Computed values

When interstitial H in amorphous In-Ga oxide (In:Ga = 1:1) (mean over samples, Fermi level at the conduction band minimum, against ½H2) is calculated with r2SCAN (remark: a learned potential made the glass; the activation energy is too high, to judge by measurements), the E_form,min + E_mig (long-range), charge +1 is 0.10 eV.